Calculated properties

When TiAuZn (P6₃/mmc, No. 194) is calculated with r2SCAN, the bare conduction-electron plasma energy E_p is 2.77 eV, the smallest eigenvalue of the unscreened plasma frequency tensor is 2.65 eV, the lowest plasmon frequency is 12.45 eV, the localised surface plasmon Q factor (−ε_1/ε_2) for 633 nm light is 0.31, the solar absorptance of an opaque sample is 41 % and the daylight transmission at 10 nm thickness is 27 %.
When Sn₄As₃Se (Cmmm, No. 65) is calculated with r²SCAN+rVV10, the bare conduction-electron plasma energy E_p is 6.72 eV, the smallest eigenvalue of the unscreened plasma frequency tensor is 6.62 eV, the lowest plasmon frequency is 15.99 eV, the solar absorptance of an opaque sample is 29 %, the daylight transmission at 10 nm thickness is 10 % and the spectral extent of optical hyperbolicity is 0.00 eV.
We ran r2SCAN on Ta₄GeB (P4/mcc, No. 124) and found that its bare conduction-electron plasma energy E_p is 3.79 eV, its smallest eigenvalue of the unscreened plasma frequency tensor is 3.04 eV, its lowest plasmon frequency is 21.90 eV, its solar absorptance of an opaque sample is 45 %, its daylight transmission at 10 nm thickness is 19 % and its spectral extent of optical hyperbolicity is 0.00 eV.
We ran r2SCAN on Sc4Ni2AlGe4 (C2/m) and found that its bare conduction-electron plasma energy E_p is 2.23 eV, its smallest eigenvalue of the unscreened plasma frequency tensor is 1.54 eV, its lowest plasmon frequency is 16.72 eV, its solar absorptance of an opaque sample is 48 %, its daylight transmission at 10 nm thickness is 23 % and its spectral extent of optical hyperbolicity is 0.00 eV.
We ran r2SCAN on Ti₂Nb₃B₆ (Cmmm, No. 65) and found that its bare conduction-electron plasma energy E_p is 3.63 eV, its smallest eigenvalue of the unscreened plasma frequency tensor is 2.97 eV, its lowest plasmon frequency is 22.13 eV, its solar absorptance of an opaque sample is 45 %, its daylight transmission at 10 nm thickness is 26 % and its spectral extent of optical hyperbolicity is 0.00 eV.
When Y₆GaTe₅ (C2/m, No. 12) is calculated with r²SCAN+rVV10, the bare conduction-electron plasma energy E_p is 3.75 eV, the smallest eigenvalue of the unscreened plasma frequency tensor is 3.58 eV, the lowest plasmon frequency is 15.68 eV, the solar absorptance of an opaque sample is 61 %, the daylight transmission at 10 nm thickness is 51 % and the spectral extent of optical hyperbolicity is 0.00 eV.
When TbPtP (P6̄m2, No. 187) is calculated with r2SCAN, the bare conduction-electron plasma energy E_p is 4.17 eV, the lowest plasmon frequency is 16.28 eV, the solar absorptance of an opaque sample is 54 %, the daylight transmission at 10 nm thickness is 37 %, the spectral extent of optical hyperbolicity is 0.00 eV and the average imaginary part of the interband relative permittivity (800–2500 nm) is 13.
We ran r2SCAN on CaCu4In (F-43m) and found that its bare conduction-electron plasma energy E_p is 5.07 eV, its lowest plasmon frequency is 9.76 eV, its localised surface plasmon Q factor (−ε_1/ε_2) for 633 nm light is 0.27, its solar absorptance of an opaque sample is 39 %, its daylight transmission at 10 nm thickness is 18 % and its average imaginary part of the interband relative permittivity (800–2500 nm) is 14.
We ran r2SCAN on YbNiB₄ (Pbam, No. 55) and found that its bare conduction-electron plasma energy E_p is 2.04 eV, its smallest eigenvalue of the unscreened plasma frequency tensor is 1.61 eV, its lowest plasmon frequency is 19.56 eV, its solar absorptance of an opaque sample is 50 %, its daylight transmission at 10 nm thickness is 37 % and its spectral extent of optical hyperbolicity is 0.00 eV.
When Pt₃Zn (I4/mmm, No. 139) is calculated with r2SCAN, the bare conduction-electron plasma energy E_p is 3.81 eV, the smallest eigenvalue of the unscreened plasma frequency tensor is 2.49 eV, the localised surface plasmon Q factor (−ε_1/ε_2) for 633 nm light is 0.32, the solar absorptance of an opaque sample is 31 %, the daylight transmission at 10 nm thickness is 14 % and the spectral extent of optical hyperbolicity is 0.00 eV.
We ran r2SCAN on Ti₃Nb₃GeSi₂ (P6̄2m, No. 189) and found that its bare conduction-electron plasma energy E_p is 2.15 eV, its smallest eigenvalue of the unscreened plasma frequency tensor is 1.93 eV, its lowest plasmon frequency is 19.10 eV, its localised surface plasmon Q factor (−ε_1/ε_2) for 633 nm light is 0.12, its solar absorptance of an opaque sample is 43 % and its daylight transmission at 10 nm thickness is 20 %.
When Y2Rh2Ga (Immm) is calculated with r2SCAN, the bare conduction-electron plasma energy E_p is 3.78 eV, the smallest eigenvalue of the unscreened plasma frequency tensor is 2.59 eV, the lowest plasmon frequency is 12.48 eV, the solar absorptance of an opaque sample is 44 %, the daylight transmission at 10 nm thickness is 33 % and the spectral extent of optical hyperbolicity is 0.00 eV.
When Sr₂Ag₂Ga (C2/m, No. 12) is calculated with r2SCAN, the bare conduction-electron plasma energy E_p is 3.03 eV, the smallest eigenvalue of the unscreened plasma frequency tensor is 2.18 eV, the lowest plasmon frequency is 8.22 eV, the localised surface plasmon Q factor (−ε_1/ε_2) for 633 nm light is 0.48, the solar absorptance of an opaque sample is 37 % and the daylight transmission at 10 nm thickness is 36 %.
We ran r2SCAN on LiPaNi₄ (F4̄3m, No. 216) and found that its bare conduction-electron plasma energy E_p is 1.54 eV, its lowest plasmon frequency is 10.50 eV, its solar absorptance of an opaque sample is 41 %, its daylight transmission at 10 nm thickness is 18 % and its average imaginary part of the interband relative permittivity (800–2500 nm) is 48.
When LaSc₂S₃ (P3̄m1, No. 164) is calculated with r2SCAN, the bare conduction-electron plasma energy E_p is 5.34 eV, the smallest eigenvalue of the unscreened plasma frequency tensor is 5.20 eV, the lowest plasmon frequency is 2.60 eV, the transparency window width above the plasmon energy is 0.00 eV, the localised surface plasmon Q factor (−ε_1/ε_2) for 633 nm light is 2.5 and the solar absorptance of an opaque sample is 32 %.
We ran r2SCAN on AcAgHg (P6̄m2, No. 187) and found that its bare conduction-electron plasma energy E_p is 4.61 eV, its smallest eigenvalue of the unscreened plasma frequency tensor is 3.72 eV, its lowest plasmon frequency is 7.45 eV, its localised surface plasmon Q factor (−ε_1/ε_2) for 633 nm light is 1.1, its solar absorptance of an opaque sample is 33 % and its daylight transmission at 10 nm thickness is 39 %.